DFT results

tetragonal SrTiO3, Va_O-Mg_Ti associate, charge +1, spin 1/2, on the O site with 4 Sr and 2 Ti at a mean 2.49 Å, about C1 symmetry, nucleus: Ti with 5 O at 1.76 to 1.95 Å, 1.94 Å from the atom with the most spin | DD-PBE0 on HSE06 geometries (remark: this charge is never the stable one; some of the distortion may be the host's own) | isotropic ⁴⁷Ti hyperfine coupling a 5.09 MHz | axial ⁴⁷Ti hyperfine coupling b (A∥ = a + 2b) -0.08 MHz | quadrupole coupling eQVzz/h of ⁴⁷Ti 44.4 MHz | net spin on the atom (in its Voronoi cell) -0.036 electrons
anatase (TiO2), vanadium on the Ti site, charge -1, spin 1, about C2v symmetry, nucleus: Ti with 6 O at 1.88 to 1.99 Å, 3.75 Å from the atom with the most spin, mean of 2 alike | r2SCAN on HSE06 geometries (remark: hardly checked against measurements for such a metal; in a test radical the isotropic part was over 25% off the all-electron value) | isotropic ⁴⁷Ti hyperfine coupling a 0.81 MHz | axial ⁴⁷Ti hyperfine coupling b (A∥ = a + 2b) 0.28 MHz
4H-SiC in P63mc, Ti on Si's site next to interstitial O, 4H polytype, charge -1, spin 1/2, on the quasi-cubic site of Si, about Cs symmetry, nucleus: Ti with 1 O at 1.95 Å and 4 C at 2.03 to 2.08 Å, part of the defect and with the most spin | DD-PBE0 on HSE06 geometries (remark: transition-metal guests' couplings missed their lab check; this charge is never the stable one; sensitive to the k-mesh; much of the isotropic part may be the PAW potential's error; rough, as it's sensitive to the k-mesh; the orbital term is left out, and may be large) | isotropic ⁴⁷Ti hyperfine coupling a 4.08 MHz
AlN, Ti_Al-S_N associate, charge 0, spin 1, about C3v symmetry, nucleus: Ti with 4 N at 2.04 to 2.42 Å and 1 S at 2.35 Å, part of the defect and with the most spin | DD-PBE0 on HSE06 geometries (remark: transition-metal guests' couplings missed their lab check; much of the isotropic part may be the PAW potential's error; the orbital term is left out, and may be large) | isotropic ⁴⁷Ti hyperfine coupling a 29.6 MHz
β-Ga2O3 in C2/m, F on O's site next to Ti on Ga's site, charge +1, spin 1/2, on the O site with 3 Ga at a mean 1.91 Å and the Ga site with 6 O at a mean 2.00 Å, about C1 symmetry, nucleus: Ti with 5 O at 1.95 to 2.14 Å and 1 F at 2.14 Å, part of the defect and with the most spin | r2SCAN on HSE06 geometries (remark: transition-metal guests' couplings missed their lab check; much of the isotropic part may be the PAW potential's error; the orbital term is left out, and may be large; in a test radical the isotropic part was over 25% off the all-electron value) | isotropic ⁴⁷Ti hyperfine coupling a 26.7 MHz
c-In2O3, Zn_In-Ti_In associate, charge +1, spin 1/2, on the In site with 6 O at a mean 2.19 Å and the In site with 6 O at a mean 2.19 Å, about C1 symmetry, nucleus: Ti with 6 O at 1.88 to 2.16 Å, part of the defect, 5.7 Å from the atom with the most spin | DD-PBE0 on HSE06 geometries (remark: transition-metal guests' couplings missed their lab check; a lower, rearranged state exists) | isotropic ⁴⁷Ti hyperfine coupling a 0.03 MHz | axial ⁴⁷Ti hyperfine coupling b (A∥ = a + 2b) -0.02 MHz
monoclinic ZrO2, Ti_Zr-F_O associate, charge 0, spin 1/2, on the O site with 3 Zr at a mean 2.09 Å, about C1 symmetry, nucleus: Ti with 6 O at 2.03 to 2.27 Å and 1 F at 2.14 Å, part of the defect and with the most spin | DD-PBE0 on HSE06 geometries (remark: transition-metal guests' couplings missed their lab check; much of the isotropic part may be the PAW potential's error; the orbital term is left out, and may be large) | isotropic ⁴⁷Ti hyperfine coupling a 44.0 MHz